When amorphous Se-Sb (11 at.% Sb, balance Se) is calculated with r²SCAN+rVV10, the high-frequency dielectric constant is 7.69 and the ε_s is 10.1.